Simulation summary

Formula  Functional  Remark  Log10 of the forward rate constant in s⁻¹ (200 °C, per site at unit coverages)  Log10 of the forward rate constant in s⁻¹ (300 °C, per site at unit coverages)  Log10 of the forward rate constant in s⁻¹ (400 °C, per site at unit coverages)  Log10 of the backward rate constant in s⁻¹ (300 °C, per site at unit coverages)
reaction Ni(Cp)* + H* → Ni* + CpH* on Si-terminated NiSi2(111)  harmonic transition-state theory on r2SCAN+rVV10//rev-vdW-DF2  the same calculation in rev-vdW-DF2 missed its lab check on barriers; the saddle is only one stage's, and another may be higher; DFT didn't follow the whole path  -5.3  -2.3  -0.2  -0.7